rev-vdW-DF2 gives H2/Cu(111) (remark: this method missed its lab check) an adsorption energy (negative if bound) of -0.04 eV.

ωB97M-V//ωB97X-D3(BJ) gives gaseous C2H4 (name: ethylene) a change in the cation's energy on relaxing from the neutral's geometry of -0.23 eV.

r2SCAN on r2SCAN+rVV10 geometries predicts that intact adsorbed CoCp(CO)2 on Mo(110), with half a layer of O in threefold hollows (2×1) (coverage 0.89 per nm²) has a work function with the adsorbate of 4.32 eV.

ωB97X-D3(BJ) predicts that gaseous ReH4⁻ (quintet, anion of: rhenium tetrahydride) has a zero-point energy of 0.548 eV, a lowest harmonic wavenumber of 327 cm-1 and a highest harmonic wavenumber of 1830 cm-1.

LAK on r2SCAN geometries predicts that an In atom (bonded to 5 O; to 6 O without the defect; 2.70 Å from the defect) at an O vacancy holding two H (charge 0; as two H on metals; the missing O was bonded to 4 In; nearest metals In at 2.1 Å, In at 2.4 Å, In at 2.7 Å, In at 2.8 Å and In at 3.5 Å) in amorphous In2O3 (remark: such values missed their lab check, which had only other elements; a learned potential made the glass; includes a lasting rearrangement of the glass) has a quadrupole coupling C_Q of ¹¹⁵In of 203 MHz.

r2SCAN gives an In atom (bonded to 5 O; to 6 O without the defect; 2.42 Å from the defect) at an O vacancy (charge 0; the missing O was bonded to 4 In; nearest metals In at 1.8 Å, In at 2.2 Å, In at 2.3 Å, In at 2.4 Å and Ga at 3.6 Å) in amorphous In-Ga oxide (In:Ga = 3:1) (remark: not checked against measurements; a learned potential made the glass; with the core hole its sign may differ) an initial-state In 1s binding-energy shift (relative to its element's mean in the defect-free film) of 0.34 eV and an initial-state In 1s binding-energy shift (relative to the same atom without the defect) of 0.30 eV.

ωB97X-D3(BJ) gives gaseous Sc(NH2)3⁻ (doublet, anion of: triamidoscandium) (remark: the ion is at best metastable) a Hirshfeld charge on the Sc atom of 0.05 e, a Hirshfeld charge on each amido ligand of -0.35 e, a Hirshfeld spin population on the Sc atom of 0.90 and a Hirshfeld spin population on each amido ligand of 0.03.

RPBE//rev-vdW-DF2 gives Zn(C2H5) on the (0001) surface of ruthenium precovered with 11.8 oxygen atoms per nm² (1.02 nm² cell) (remark: the same calculation in rev-vdW-DF2 missed its lab check on clean surfaces) a formation energy (against Zn(s), CH4(g) and H2(g)) of 1.42 eV and a change in adsorption energy from the clean surface (positive if weaker) of 0.40 eV.

rev-vdW-DF2//r2SCAN+rVV10 gives the reaction O-H* + HfCp2Cl2 → O-Hf(C5H5)2Cl* + HCl (HfCp2Cl2 = dichlorobis(cyclopentadienyl)hafnium) at a full inhibitor layer of acetic acid (bound by AcOH + OH* → C2H3O2* + H2O; 3.4 per nm²) on amorphous SiO2 surface with an OH density of 4.1 nm⁻² (1.45 nm² cell) (remark: not checked against measurements; a spectator ligand has slipped on or left its metal; one patch of a glass that a learned potential made; the slab has a lower form) a reaction energy (from the separated reactants to the adsorbed products) of 1.06 eV and a reaction energy (from the separated reactants to the separated products) of 1.40 eV.

transition-state theory on rev-vdW-DF2//r2SCAN+rVV10 predicts that (dimethylamino)trimethylsilane adsorbed on H/O/TiN(111) with a full O layer on the next-layer N sites and an H:O ratio of 1:3, H sitting on O (0.93 nm² cell) (remark: not checked against measurements) has a Arrhenius activation energy of molecular desorption (250 °C) of 1.06 eV, a log10 of the rate constant of molecular desorption in s⁻¹ (150 °C) of 5.7, a log10 of the rate constant of molecular desorption in s⁻¹ (250 °C) of 8.2, a log10 of the rate constant of molecular desorption in s⁻¹ (350 °C) of 9.8 and a log10 of the rate constant of molecular desorption in s⁻¹ (450 °C) of 10.9.

ωB97X-D3(BJ) gives the gas-phase reaction MoF6 + Si(NH2)4 → Mo(NH2)F5 + SiF(NH2)3 (second reactant: a molecular model of an amino group; surface modeled: silicon nitride) a Mo-F distance (reacting bond in the first reactant) of 1.82 Å, a Mo-F Mayer bond order (reacting bond in the first reactant) of 0.97, a Hirshfeld charge on the Mo in the first reactant of 1.15 e, a Si-N distance (reacting bond in the second reactant) of 1.72 Å, a Si-N Mayer bond order (reacting bond in the second reactant) of 1.18 and a Hirshfeld charge on the Si in the second reactant of 0.46 e.

optB88-vdW//rev-vdW-DF2 predicts that the reaction MoCp2* + H* → Mo(Cp)* + CpH* on Mo/Si-terminated tetragonal MoSi2(110) (remark: the same calculation in rev-vdW-DF2 missed its lab check; the saddle is only one stage's, and another may be higher; DFT didn't follow the whole path) has an activation barrier from the separately adsorbed reactants of 1.33 eV.

r2SCAN on HSE06 geometries predicts that Sb on Si's site next to interstitial N in diamond cubic Si (space group Fd-3m) (charge +1, spin 1/2, about Cs symmetry, nucleus: Si with 4 Si at 2.33 to 2.36 Å, 3.72 Å from the atom with the most spin, mean of 2 alike) (remark: sensitive to the k-mesh) has a net spin on the atom (in its Voronoi cell) of 0.031 electrons.

r2SCAN predicts that a Zn atom (bonded to 4 O; to 5 O without the defect; 3.38 Å from the defect) at interstitial H (charge -1; as H on metal; nearest metals In at 1.8 Å, In at 2.0 Å, Ga at 2.8 Å, Zn at 3.3 Å and Zn at 3.4 Å) in amorphous 4:2:3 indium-gallium-zinc oxide (remark: such values missed their lab check; a learned potential made the glass; usually not the lowest form at this charge; includes a lasting rearrangement of the glass) has a quadrupole coupling C_Q of ⁶⁷Zn of -26.5 MHz and a field-gradient asymmetry η of 0.34.

rev-vdW-DF2 gives solid Zr(C8H13O3)2(OiPr)2 (C8H13O3 has SMILES CC([O-])=CC(=O)OC(C)(C)C) (molecular crystal, space group C2/c, 2 formula units per primitive cell, an ordered model of a disordered crystal) a mean Zr-O bond length of 2.104 Å, a shortest intermolecular H-H contact of 2.21 Å, a shortest intermolecular C-H contact of 2.80 Å and a shortest intermolecular O-H contact of 2.63 Å.

ωB97M-V//ωB97X-D3(BJ) gives the gas-phase electron-impact dissociative ionization e + MoF5(SH) → MoF5⁺ + SH + 2e (remark: not checked against measurements) a thermochemical threshold energy at 0 K of 11.26 eV.

PBEsol + Boltzmann transport with a constant relaxation time gives hexagonal MoIr3 intermetallic (space group P63/mmc, hexagonal) (r2SCAN structure) (remark: the same calculation in r2SCAN missed its lab check on Hall coefficients for a constant mean free path; a component's sign depends on the scattering that is assumed) an ordinary weak-field Hall coefficient at 295 K (negative if electron-like) (field along a) of 2.08 ×10⁻¹⁰ m³/C, an ordinary weak-field Hall coefficient at 295 K (negative if electron-like) (field along c) of 3.90 ×10⁻¹⁰ m³/C and an ordinary weak-field Hall coefficient at 295 K (negative if electron-like) (averaged over directions) of 2.68 ×10⁻¹⁰ m³/C.

r2SCAN+rVV10 predicts that GaN (wurtzite, P6_3mc) ((0001) film at -3% biaxial strain) (remark: not checked against measurements) has a longitudinal sound speed along c at open circuit of 8.60 km/s.

rev-vdW-DF2 predicts that Al(CH3)2(ads) + TiBr4(ads) → Al(CH3)2Br(ads) + TiBr3(ads) on Al-terminated γ-TiAl(110) (remark: this method missed its lab check; a lower minimum lies just before the saddle) has an activation barrier from the separately adsorbed reactants of 0.04 eV.

transition-state theory on HSE06-D3(BJ)//r2SCAN+rVV10 gives the reaction [C7H5O2]* + Ru(EtCp)2 → EtCp* + [C7H5O2]Ru(EtCp) (Ru(EtCp)2 = bis(ethylcyclopentadienyl)ruthenium) at a full inhibitor layer of benzoic acid (bound by PhCOOH + NH2* → C7H5O2* + NH3; 4.3 per nm²), less one molecule per cell, on a-Si3N4 with an areal density of 4.3 per nm² for NH2 and 4.3 per nm² for NH (1.16 nm² cell, gas at 10 Pa) (remark: not checked against measurements; from a constrained structure, not a true saddle; its edge-sharing tetrahedra may be unusually reactive; one patch of a glass that a learned potential made; the final products' energy is unknown; the slab has a lower form; with estimated vibrations) a log10 of the net rate per site in s⁻¹, ignoring competing reactions (150 °C) of -78.3, a log10 of the net rate per site in s⁻¹, ignoring competing reactions (250 °C) of -63.7 and a log10 of the net rate per site in s⁻¹, ignoring competing reactions (350 °C) of -53.6.

r2SCAN+rVV10 predicts that one Kr atom in fluorinated silica glass (SiOF) at 7 at.% F (simulated as Si36F8O68) (at one cell's lowest site, centred 3.19 Å from the nearest atom of the undisturbed glass, closest contact Kr to O 3.27 Å, at rest) (remark: the glass is a bond-switching model) has a Bader charge of Kr of 0.02 e, a largest displacement of an atom of the glass of 0.08 Å and a strain energy of the glass of 0.01 eV.

B2GP-PLYP-D3(BJ)//ωB97X-D3(BJ) predicts that gaseous AsI2 (name: arsenic diiodide) (remark: not checked against measurements; a ground state's spin is unsure; probably a little low, as the bonds to iodine come out too short) has an anion vertical detachment energy of 2.01 eV.

B2GP-PLYP-D3(BJ)//ωB97X-D3(BJ) gives the dissociation of gaseous C(OH) into C and OH (remark: not checked against measurements) a bond dissociation energy at 0 K of 5.44 eV.

rev-vdW-DF2//r2SCAN+rVV10 gives the reaction BuNH2 → C4H10N* + H* (by N-H scission; BuNH2 = butylamine) on amorphous HfO2 surface with an OH density of 6.7 nm⁻² (1.19 nm² cell) (remark: r2SCAN+rVV10 missed its lab check on barriers; a lower path may exist; one patch of a glass that a learned potential made) an activation barrier (from the adsorbed state) of 1.22 eV and a transition-state energy (relative to the separated reactants) of -0.08 eV.